Q: What does r2SCAN+rVV10 give for a Cl atom (bonded to Al, and to Hf of the surface) of intact adsorbed AlMe2Cl on (-111)-oriented monoclinic HfO2 after surface hydroxylation (2.3 × 10¹⁴ terminal and 2.3 × 10¹⁴ bridging OH groups/cm²) (adsorbed at a surface density of 0.76 × 10¹⁴ per cm²)?
A: The Cl–Al bond length is 2.27 Å, the Cl–Hf bond length to the surface is 2.68 Å and the vertical offset Δz from the highest non-H atom of the pre-adsorption surface is 0.9 Å.

Task: estimate the r2SCAN+rVV10 result for a Cl atom (bonded to Al of the surface; one of 4 alike) of intact adsorbed SnCl4 on pristine NiAl(110) (adsorbed at a surface density of 1.08 × 10¹⁴ per cm²) (remark: partly dissociated, with a bond stretched by over 18%; at best metastable, as a reacted form is lower).
Answer: Cl–Al bond length to the surface 2.26 Å and vertical offset Δz from the highest non-H atom of the pre-adsorption surface 2.4 Å